DFT results

When Os₂Al₃ (I4/mmm, #139) is calculated with RPBE on rescaled r2SCAN geometries (remark: not checked against measurements), the bulk ballistic conductance per area at 300 K (along [1-1-1]) is 0.299 ×10¹⁵ S/m².